Calculated properties

Formula & System & Theory & Remark & Result \\
\hline
borophosphosilicate glass with three B and two P to 14 Si (modelled as Si28B6P4O75) & one Xe atom, at one cell's lowest site, centred 2.86 Å from the nearest atom of the undisturbed glass, closest contact Xe to O 3.22 Å, at rest & r2SCAN+rVV10 & the glass is a bond-switching model & highest harmonic frequency of the guest (host atoms fixed) 80 cm^-1; rigid-host harmonic frequency ω of guest mode 2 (in descending order of frequency) 70 cm^-1; harmonic wavenumber ν̃ of the 3rd highest guest mode in a rigid glass matrix 50 cm^-1 \\
hydrogenated amorphous silicon carbide (SiC:H) with 42% H (modelled as Si40C44H60) & one Ne atom, at one cell's lowest site, centred 2.93 Å from the nearest atom of the undisturbed glass, closest contact Ne to H 2.93 Å, at rest & r2SCAN+rVV10 & the glass is a bond-switching model & highest harmonic frequency of the guest (host atoms fixed) 40 cm^-1; rigid-host harmonic frequency ω of guest mode 2 (in descending order of frequency) 30 cm^-1 \\
amorphous-phase Al$_{2}$O$_{3}$ & one N2 molecule, at one cell's bottleneck, centred 1.42 Å from the nearest atom of the undisturbed glass, closest contact N to Al 1.99 Å, at the transition state & r2SCAN+rVV10 & a learned potential made the glass; bonds of the glass change; for the intact gas, which may also react with the glass; one of the path's saddles is unconfirmed, so the barrier may be too low; a lower path may be missing & highest harmonic frequency of the guest (host atoms fixed) 2430 cm^-1; rigid-host harmonic frequency ω of guest mode 2 (in descending order of frequency) 520 cm^-1; harmonic wavenumber ν̃ of the 3rd highest guest mode in a rigid glass matrix 440 cm^-1; harmonic wavenumber ν̃ of the 4th highest guest mode in a rigid glass matrix 370 cm^-1; harmonic wavenumber ν̃ of the 5th highest guest mode in a rigid glass matrix 280 cm^-1 \\
amorphous-phase MgSiO$_{3}$ & one H2 molecule, at one cell's lowest site, centred 2.13 Å from the nearest atom of the undisturbed glass, closest contact H to Mg 2.09 Å, at rest & r2SCAN+rVV10 & a learned potential made the glass & highest harmonic frequency of the guest (host atoms fixed) 4180 cm^-1; rigid-host harmonic frequency ω of guest mode 2 (in descending order of frequency) 860 cm^-1; harmonic wavenumber ν̃ of the 3rd highest guest mode in a rigid glass matrix 680 cm^-1; harmonic wavenumber ν̃ of the 4th highest guest mode in a rigid glass matrix 530 cm^-1; harmonic wavenumber ν̃ of the 5th highest guest mode in a rigid glass matrix 390 cm^-1; harmonic wavenumber ν̃ of the 6th highest guest mode in a rigid glass matrix 240 cm^-1 \\
a-SiOCN (11 at.% H, Si$_{40}$O$_{40}$N$_{18}$C$_{10}$H$_{14}$ supercell) & one HF molecule, at one cell's bottleneck, centred 2.16 Å from the nearest atom of the undisturbed glass, closest contact H to N 2.16 Å, at the transition state & r2SCAN+rVV10 & the glass is a bond-switching model; for the intact gas, which may also react with the glass; the gas only turns or shifts at the saddle & highest harmonic frequency of the guest (host atoms fixed) 3840 cm^-1; rigid-host harmonic frequency ω of guest mode 2 (in descending order of frequency) 460 cm^-1; harmonic wavenumber ν̃ of the 3rd highest guest mode in a rigid glass matrix 230 cm^-1; harmonic wavenumber ν̃ of the 4th highest guest mode in a rigid glass matrix 120 cm^-1; harmonic wavenumber ν̃ of the 5th highest guest mode in a rigid glass matrix 110 cm^-1 \\
hydrogenated amorphous silicon nitride (SiN:H) with 20% H (modelled as Si44N62H26) & one NH3 molecule, at one cell's bottleneck, in a ring of 6 Si and 6 N atoms, centred 0.63 Å from the nearest atom of the undisturbed glass, closest contact H to N 1.76 Å, at the transition state & r2SCAN+rVV10 & the glass is a bond-switching model; for the intact gas, which may also react with the glass & harmonic wavenumber ν̃ of the 7th highest guest mode in a rigid glass matrix 940 cm^-1; harmonic wavenumber ν̃ of the 8th highest guest mode in a rigid glass matrix 820 cm^-1; harmonic wavenumber ν̃ of the 9th highest guest mode in a rigid glass matrix 600 cm^-1; harmonic wavenumber ν̃ of the 10th highest guest mode in a rigid glass matrix 500 cm^-1; harmonic wavenumber ν̃ of the 11th highest guest mode in a rigid glass matrix 270 cm^-1 \\
fluorosilicate glass (SiOF) with 7% F (modelled as Si36F8O68) & one Kr atom, at one cell's lowest site, centred 2.99 Å from the nearest atom of the undisturbed glass, closest contact Kr to F 3.12 Å, at rest & r2SCAN+rVV10 & the glass is a bond-switching model & highest harmonic frequency of the guest (host atoms fixed) 70 cm^-1; rigid-host harmonic frequency ω of guest mode 2 (in descending order of frequency) 50 cm^-1; harmonic wavenumber ν̃ of the 3rd highest guest mode in a rigid glass matrix 20 cm^-1 \\
amorphous-phase SiO$_{2}$ & one H2 molecule, at one cell's lowest site, centred 3.03 Å from the nearest atom of the undisturbed glass, closest contact H to O 2.74 Å, at rest & r2SCAN+rVV10 & a learned potential made the glass & highest harmonic frequency of the guest (host atoms fixed) 4360 cm^-1; rigid-host harmonic frequency ω of guest mode 2 (in descending order of frequency) 250 cm^-1; harmonic wavenumber ν̃ of the 3rd highest guest mode in a rigid glass matrix 210 cm^-1; harmonic wavenumber ν̃ of the 4th highest guest mode in a rigid glass matrix 130 cm^-1 \\
P-doped silica glass (PSG, atomic P/Si = 1/8, Si$_{32}$P$_{4}$O$_{74}$ supercell) & one NH3 molecule, at one cell's lowest site, centred 2.05 Å from the nearest atom of the undisturbed glass, closest contact N to Si 1.99 Å, at rest & r2SCAN+rVV10 & the glass is a bond-switching model & highest harmonic frequency of the guest (host atoms fixed) 3500 cm^-1; rigid-host harmonic frequency ω of guest mode 2 (in descending order of frequency) 3480 cm^-1; harmonic wavenumber ν̃ of the 3rd highest guest mode in a rigid glass matrix 3380 cm^-1; harmonic wavenumber ν̃ of the 4th highest guest mode in a rigid glass matrix 1620 cm^-1; harmonic wavenumber ν̃ of the 5th highest guest mode in a rigid glass matrix 1580 cm^-1; harmonic wavenumber ν̃ of the 6th highest guest mode in a rigid glass matrix 1370 cm^-1 \\
hybrid organosilica glass (SiCOH) with CH$_{2}$ substituted for one in four bridging oxygens (simulation cell Si$_{32}$C$_{16}$O$_{48}$H$_{32}$) & one He atom, at one cell's bottleneck, in a ring of 8 Si, 2 C and 6 O atoms, centred 1.22 Å from the nearest atom of the undisturbed glass, closest contact He to H 2.13 Å, at the transition state & r2SCAN+rVV10 & the glass is a bond-switching model & highest harmonic frequency of the guest (host atoms fixed) 350 cm^-1; rigid-host harmonic frequency ω of guest mode 2 (in descending order of frequency) 160 cm^-1 \\
C$_{96}$H$_{54}$ model of a-C:H at 36 at% H & one CH4 molecule, at one cell's bottleneck, centred 1.8 Å from the nearest atom of the undisturbed glass, closest contact H to H 1.66 Å, at the transition state & r2SCAN+rVV10 & the glass is a bond-switching model; a lower path may be missing & harmonic wavenumber ν̃ of the 13th highest guest mode in a rigid glass matrix 360 cm^-1; harmonic wavenumber ν̃ of the 14th highest guest mode in a rigid glass matrix 240 cm^-1 \\
amorphous TiO2 & one H2 molecule, at one cell's lowest site, centred 2.33 Å from the nearest atom of the undisturbed glass, closest contact H to O 2.35 Å, at rest & r2SCAN+rVV10 & a learned potential made the glass & highest harmonic frequency of the guest (host atoms fixed) 4410 cm^-1; rigid-host harmonic frequency ω of guest mode 2 (in descending order of frequency) 640 cm^-1; harmonic wavenumber ν̃ of the 3rd highest guest mode in a rigid glass matrix 430 cm^-1; harmonic wavenumber ν̃ of the 4th highest guest mode in a rigid glass matrix 380 cm^-1; harmonic wavenumber ν̃ of the 5th highest guest mode in a rigid glass matrix 270 cm^-1; harmonic wavenumber ν̃ of the 6th highest guest mode in a rigid glass matrix 160 cm^-1 \\
amorphous BN with sp² bonding & one HCl molecule, at one cell's lowest site, centred 2.97 Å from the nearest atom of the undisturbed glass, closest contact H to N 2.17 Å, at rest & r2SCAN+rVV10 & the glass is a bond-switching model; for the intact gas, which may also react with the glass & highest harmonic frequency of the guest (host atoms fixed) 2650 cm^-1; rigid-host harmonic frequency ω of guest mode 2 (in descending order of frequency) 450 cm^-1; harmonic wavenumber ν̃ of the 3rd highest guest mode in a rigid glass matrix 330 cm^-1; harmonic wavenumber ν̃ of the 4th highest guest mode in a rigid glass matrix 140 cm^-1; harmonic wavenumber ν̃ of the 5th highest guest mode in a rigid glass matrix 90 cm^-1; harmonic wavenumber ν̃ of the 6th highest guest mode in a rigid glass matrix 50 cm^-1 \\
glassy SiO_x at x = 1.75 (Si$_{40}$O$_{70}$ structural model) & one H2O molecule, at one cell's lowest site, centred 2.5 Å from the nearest atom of the undisturbed glass, closest contact H to O 1.88 Å, at rest & r2SCAN+rVV10 & the glass is a bond-switching model & harmonic wavenumber ν̃ of the 7th highest guest mode in a rigid glass matrix 240 cm^-1; harmonic wavenumber ν̃ of the 8th highest guest mode in a rigid glass matrix 170 cm^-1; harmonic wavenumber ν̃ of the 9th highest guest mode in a rigid glass matrix 100 cm^-1 \\
amorphous hydrogenated silicon carbonitride (a-SiCN:H) containing 21 at.% hydrogen (Si$_{46}$N$_{32}$C$_{26}$H$_{28}$ model) & one CH4 molecule, at one cell's lowest site, centred 2.16 Å from the nearest atom of the undisturbed glass, closest contact H to H 1.79 Å, at rest & r2SCAN+rVV10 & the glass is a bond-switching model; for the intact gas, which may also react with the glass & harmonic wavenumber ν̃ of the 7th highest guest mode in a rigid glass matrix 1350 cm^-1; harmonic wavenumber ν̃ of the 8th highest guest mode in a rigid glass matrix 1330 cm^-1; harmonic wavenumber ν̃ of the 9th highest guest mode in a rigid glass matrix 1300 cm^-1; harmonic wavenumber ν̃ of the 10th highest guest mode in a rigid glass matrix 420 cm^-1; harmonic wavenumber ν̃ of the 11th highest guest mode in a rigid glass matrix 410 cm^-1; harmonic wavenumber ν̃ of the 12th highest guest mode in a rigid glass matrix 280 cm^-1 \\
amorphous-phase Si$_{4}$O$_{5}$N$_{2}$ & one CH4 molecule, at one cell's bottleneck, in a ring of 6 Si, 1 N and 5 O atoms, centred 2.07 Å from the nearest atom of the undisturbed glass, closest contact H to O 1.82 Å, at the transition state & r2SCAN+rVV10 & a learned potential made the glass & harmonic wavenumber ν̃ of the 7th highest guest mode in a rigid glass matrix 1440 cm^-1; harmonic wavenumber ν̃ of the 8th highest guest mode in a rigid glass matrix 1340 cm^-1; harmonic wavenumber ν̃ of the 9th highest guest mode in a rigid glass matrix 1220 cm^-1; harmonic wavenumber ν̃ of the 10th highest guest mode in a rigid glass matrix 740 cm^-1; harmonic wavenumber ν̃ of the 11th highest guest mode in a rigid glass matrix 640 cm^-1; harmonic wavenumber ν̃ of the 12th highest guest mode in a rigid glass matrix 570 cm^-1 \\